{"formula": "Sn2NBr", "case": "free-standing 2D crystal", "xc": "DFT-PBE", "mean electron mass [m_e]": 0.25}
{"formula": "InGa3SeS3", "sg": "P3m1", "xc": "PBE+D3(BJ)", "mean electron mass [m_e]": 0.16}
{"formula": "Ge4SSe3", "sg": "Pm", "case": "+1% biaxial strain in the (001) plane", "xc": "GLLB-SC", "mean electron mass [m_e]": 0.28}
{"formula": "t-HfO2", "xc": "SCAN", "mean electron mass [m_e]": 0.89}
{"formula": "Zn2Cd4SeTe5", "sg": "Pmm2", "xc": "revPBE", "mean electron mass [m_e]": 0.08}
{"formula": "BaB2ZrO6", "sg": "R-3", "case": "+1% biaxial strain in the (0001) plane", "xc": "DFT-PBEsol", "mean electron mass [m_e]": 1.13}
{"formula": "Ca3P2", "sg": "P-3m1", "case": "+2% uniaxial strain along [11-20]", "xc": "DFT (LDA)", "mean electron mass [m_e]": 0.51}
{"formula": "SnPtS4", "case": "sheet, +3% uniaxial strain along a shortest lattice vector", "xc": "DFT (LDA)", "mean electron mass [m_e]": 0.51}
{"formula": "AlTaCl8", "sg": "P2", "xc": "PBE+D3(BJ)", "remark": "doubtful", "mean electron mass [m_e]": 4.24}
{"formula": "CdZnC4N4S4", "sg": "I-4", "case": "+2.4% uniaxial strain along [001], other dimensions held", "xc": "DFT-PBE", "remark": "doubtful", "mean electron mass [m_e]": 6.22}
{"formula": "Pb8SSe4Te3", "sg": "Pm", "xc": "DFT (LDA)", "mean electron mass [m_e]": 0.13}
{"formula": "In3Ga4AlP8", "sg": "Pm", "xc": "PBE+D3", "mean electron mass [m_e]": 0.09}